Computed values

crystal; method; remark; energy gap to the next level [meV]
−0.4%-strained Si with [As] = 3 × 10¹⁴ cm⁻³; VASP (r2SCAN); the next with an even envelope; 9.74
SiC (dopant: P, doping level: 1×10¹³/cm³, strain: +0.6%); VASP (PBEsol); the next with an even envelope; 32.2
InP (dopant: Zn, doping level: 2×10¹³/cm³, strain: +0.5%); VASP (r2SCAN); the next with an even envelope; 23.2
Cd-doped GaAs (1.3×10¹⁴ cm⁻³) under +0.26% strain; VASP (PBEsol); the next with an even envelope; 8.61
GaAs (dopant: Mg, doping level: 2.3×10¹³/cm³, strain: +0.6%); VASP (PBEsol); the next with an even envelope; 12.1
C-doped InP (2×10¹⁴ cm⁻³) under +0.6% strain; effective-mass theory with HSE06 parameters and dopant level; the next with an even envelope; 27.3
Zn-doped GaAs (1.1×10¹⁵ cm⁻³) under +0.51% strain; VASP (r2SCAN); the next with an even envelope; 16.6
GaP:Cd ([Cd] = 1×10¹⁷ cm⁻³, ε = +0.32%); VASP (PBEsol); the next with an even envelope; 16.3
silicon doped with 4×10¹³ cm⁻³ of aluminum at a strain of +0.3%; effective-mass theory with HSE06 parameters and dopant level; the next with an even envelope; 21.8
+0.45%-strained Si with [B] = 2 × 10¹⁴ cm⁻³; effective-mass theory with HSE06 parameters and dopant level; the next with an even envelope; 26.9
Cd-doped InP (1×10¹⁵ cm⁻³) under +0.53% strain; effective-mass theory with HSE06 parameters and dopant level; the next with an even envelope; 25.7
GaAs (dopant: Ge, doping level: 1×10¹³/cm³, strain: +0.6%); VASP (r2SCAN); the next with an even envelope; 19.1
GaP with 2×10¹⁶ cm⁻³ Mg at +0.44% strain; VASP (r2SCAN); the next with an even envelope; 25.4
silicon doped with 3×10¹³ cm⁻³ of gallium at a strain of +0.6%; VASP (PBEsol); the next with an even envelope; 30.0
+0.39% strained GaP with Be doping of 5 × 10¹⁶ cm⁻³; VASP (PBEsol); the next with an even envelope; 20.3
GaAs (dopant: Si, doping level: 1×10¹³/cm³, strain: −0.31%); VASP (r2SCAN); the next with an even envelope; 11.7